First-principles data

The initial uptake of (1-ethyl-1,4-cyclohexadiene)(ethylbenzene)ruthenium after the inhibitor trimethoxy(propyl)silane (100 Pa; a layer with a one-molecule gap in each cell wherever it stays) on bare Ru(0001) versus methylated amorphous SiO2 (a model of SiOCH), with 2.8 Si-CH3 and 1.4 OH per nm² (precursor at 10 Pa) was studied in transition-state theory on optB88-vdW//r2SCAN+rVV10 (no better than guessing on published processes) (remark: r2SCAN+rVV10 missed its lab check on sticking probabilities; first steps on ideal surfaces, not a film's selectivity; one patch of a glass that a learned potential made; the limits are for a further step that takes 1 s or no time; the slab may have a lower form; this approach missed its lab check on selectivity; uptake on Ru(0001) may be too high; uptake on SiOCH may be too low), where its lower limit of log10 of the uptake rate on Ru(0001) over that on SiOCH (150 °C) equals 8.7, its lower limit of log10 of the uptake rate on Ru(0001) over that on SiOCH (250 °C) equals 8.3, its lower limit of log10 of the uptake rate on Ru(0001) over that on SiOCH (350 °C) equals 7.9, its upper limit of log10 of the uptake rate on Ru(0001) over that on SiOCH (150 °C) equals 10.7, its upper limit of log10 of the uptake rate on Ru(0001) over that on SiOCH (250 °C) equals 12.4 and its upper limit of log10 of the uptake rate on Ru(0001) over that on SiOCH (350 °C) equals 12.8.